WNbO4 in P21/c
functional: MACE-MPA-0 (machine-learned potential)
remark: doubtful: it relaxed to a cell whose proportions differ from the given one's by over 8%
volume: 12.8 Å³ per atom

InSbTe3, two-dimensional crystal
functional: PBEsol
calculated smallest direct gap: 1.014 eV

rock-salt hafnium carbide, -3% uniaxial strain along [001]
functional: PBEsol
remark: without LO-TO splitting
top optical phonon: 548 cm⁻¹

α-quartz silica in P3221, no. 154
functional: SCAN
remark: doubtful: it includes the strain energy of another functional's geometry
energy relative to the I-4m2 structure: -48.98 meV/atom